single adsorbed tantalum atom on (111)-oriented aluminum strained 1.5% in biaxial tension; transition-state theory on r2SCAN+rVV10 (remark: not checked against measurements; the adatom is metastable, as it's lower once it enters or rearranges the surface); hop frequency per pathway in the easiest direction at 25 °C: 3.2e+08 s⁻¹; hop frequency per pathway in the easiest direction at 100 °C: 1.9e+09 s⁻¹; hop frequency per pathway in the easiest direction at 250 °C: 1.4e+10 s⁻¹; hop frequency per pathway in the easiest direction at 400 °C: 4.4e+10 s⁻¹
a single Rh adatom on monolayer 1T-ZrS2; transition-state theory on PBEsol with r2SCAN+rVV10's prefactor (remark: the same calculation in r2SCAN+rVV10 missed its lab check on barriers); hop frequency per pathway in the easiest direction at 25 °C: 1.3e-06 s⁻¹; hop frequency per pathway in the easiest direction at 100 °C: 0.0070 s⁻¹; hop frequency per pathway in the easiest direction at 250 °C: 120 s⁻¹; hop frequency per pathway in the easiest direction at 400 °C: 27000 s⁻¹
a single Co adatom on one layer of pseudomorphic Ru on Rh(111); transition-state theory on RPBE with PBEsol's prefactor (remark: not checked against measurements; the added element's arrangement is assumed); hop frequency per pathway in the easiest direction at 25 °C: 3.9e+08 s⁻¹; hop frequency per pathway in the easiest direction at 100 °C: 2.4e+09 s⁻¹; hop frequency per pathway in the easiest direction at 250 °C: 1.9e+10 s⁻¹; hop frequency per pathway in the easiest direction at 400 °C: 5.8e+10 s⁻¹
single adsorbed nickel atom on (111)-oriented gold strained 3% in biaxial tension; transition-state theory on RPBE with r2SCAN+rVV10's prefactor (remark: not checked against measurements; functionals disagree on its spin; only a scale, as the barrier is under 3 kT); hop frequency per pathway in the easiest direction at 250 °C: 3.4e+11 s⁻¹; hop frequency per pathway in the easiest direction at 400 °C: 5.9e+11 s⁻¹
lone magnesium adatom on otherwise adsorbate-free β-Mo2N(001); transition-state theory on RPBE with rev-vdW-DF2's prefactor (remark: the same calculation in r2SCAN+rVV10 missed its lab check on barriers); hop frequency per pathway in the easiest direction at 25 °C: 2.3e+07 s⁻¹; hop frequency per pathway in the easiest direction at 100 °C: 2.7e+08 s⁻¹; hop frequency per pathway in the easiest direction at 250 °C: 4.7e+09 s⁻¹; hop frequency per pathway in the easiest direction at 400 °C: 2.2e+10 s⁻¹
Na adatom on Ti(0001); transition-state theory on r2SCAN+rVV10 (remark: this method missed its lab check on barriers; a barrier under about 0.01 eV isn't resolved; the prefactor is assumed, and may be tenfold off; only a scale, as the barrier is under 3 kT); hop frequency per pathway in the easiest direction at 25 °C: 4.9e+12 s⁻¹; hop frequency per pathway in the easiest direction at 100 °C: 6.5e+12 s⁻¹; hop frequency per pathway in the easiest direction at 250 °C: 9.5e+12 s⁻¹; hop frequency per pathway in the easiest direction at 400 °C: 1.3e+13 s⁻¹
a single Mn adatom on Cu(100) under 1.5% of biaxial tension; transition-state theory on r2SCAN+rVV10 (remark: not checked against measurements); hop frequency per pathway in the easiest direction at 25 °C: 150000 s⁻¹; hop frequency per pathway in the easiest direction at 100 °C: 4.4e+06 s⁻¹; hop frequency per pathway in the easiest direction at 250 °C: 2.2e+08 s⁻¹; hop frequency per pathway in the easiest direction at 400 °C: 1.9e+09 s⁻¹
one Ir atom adsorbed on a monolayer of h-BN; transition-state theory on r2SCAN+rVV10 (remark: this method missed its lab check on barriers; the search for paths was incomplete; functionals disagree on its spin; only a scale, as the barrier is under 3 kT); hop frequency per pathway in the easiest direction at 400 °C: 1.5e+11 s⁻¹
single manganese adatom on tungsten (110) subjected to 3% in-plane biaxial compression; transition-state theory on r2SCAN+rVV10 (remark: not checked against measurements); hop frequency per pathway in the easiest direction at 25 °C: 5.5e+06 s⁻¹; hop frequency per pathway in the easiest direction at 100 °C: 7.5e+07 s⁻¹; hop frequency per pathway in the easiest direction at 250 °C: 1.5e+09 s⁻¹; hop frequency per pathway in the easiest direction at 400 °C: 7.8e+09 s⁻¹
isolated Co adatom on 2 ML of pseudomorphic Pd on Mo(110); transition-state theory on r2SCAN+rVV10 (remark: not checked against measurements; probably depends on the cell's size; the added element's arrangement is assumed); hop frequency per pathway in the easiest direction at 25 °C: 58 s⁻¹; hop frequency per pathway in the easiest direction at 100 °C: 8600 s⁻¹; hop frequency per pathway in the easiest direction at 250 °C: 2.6e+06 s⁻¹; hop frequency per pathway in the easiest direction at 400 °C: 6.1e+07 s⁻¹
a single Pt adatom on monolayer MoTe2; transition-state theory on PBEsol with r2SCAN+rVV10's prefactor (remark: the same calculation in r2SCAN+rVV10 missed its lab check on barriers); hop frequency per pathway in the easiest direction at 25 °C: 4.2 s⁻¹; hop frequency per pathway in the easiest direction at 100 °C: 1100 s⁻¹; hop frequency per pathway in the easiest direction at 250 °C: 600000 s⁻¹; hop frequency per pathway in the easiest direction at 400 °C: 2e+07 s⁻¹
isolated Ni atom adsorbed on 1L-WS2 at +3% biaxial strain; transition-state theory on r2SCAN+rVV10 (remark: this method missed its lab check on barriers); hop frequency per pathway in the easiest direction at 25 °C: 0.0052 s⁻¹; hop frequency per pathway in the easiest direction at 100 °C: 5.3 s⁻¹; hop frequency per pathway in the easiest direction at 250 °C: 14000 s⁻¹; hop frequency per pathway in the easiest direction at 400 °C: 1.1e+06 s⁻¹
single titanium adatom on platinum (111) subjected to 3% in-plane biaxial compression; transition-state theory on r2SCAN+rVV10 (remark: not checked against measurements; the program warned about an electronic state); hop frequency per pathway in the easiest direction at 25 °C: 7.8e+09 s⁻¹; hop frequency per pathway in the easiest direction at 100 °C: 2.8e+10 s⁻¹; hop frequency per pathway in the easiest direction at 250 °C: 1.2e+11 s⁻¹
F adatom on V(110); transition-state theory on RPBE with PBEsol's prefactor (remark: the same calculation in r2SCAN+rVV10 missed its lab check on barriers; the program warned about an electronic state; the slab's magnetism may be an artefact); hop frequency per pathway in the easiest direction at 25 °C: 2.1e+10 s⁻¹; hop frequency per pathway in the easiest direction at 100 °C: 6.1e+10 s⁻¹; hop frequency per pathway in the easiest direction at 250 °C: 2.1e+11 s⁻¹
lone gallium adatom on otherwise adsorbate-free β-Si3N4(0001); transition-state theory on HSE06//r2SCAN+rVV10 (remark: the same calculation in r2SCAN+rVV10 missed its lab check on barriers; the adatom is metastable, as it's lower once it enters or rearranges the surface; the surface is metastable, as it has a lower form; the prefactor is assumed, and may be tenfold off); hop frequency per pathway in the easiest direction at 25 °C: 0.11 s⁻¹; hop frequency per pathway in the easiest direction at 100 °C: 79 s⁻¹; hop frequency per pathway in the easiest direction at 250 °C: 160000 s⁻¹; hop frequency per pathway in the easiest direction at 400 °C: 1.1e+07 s⁻¹
Sn adatom on Ni(111); transition-state theory on r2SCAN+rVV10 with RPBE's prefactor (remark: this method missed its lab check on barriers; only a scale, as the barrier is under 3 kT); hop frequency per pathway in the easiest direction at 25 °C: 7.1e+10 s⁻¹; hop frequency per pathway in the easiest direction at 100 °C: 1.2e+11 s⁻¹; hop frequency per pathway in the easiest direction at 250 °C: 2.3e+11 s⁻¹; hop frequency per pathway in the easiest direction at 400 °C: 3.3e+11 s⁻¹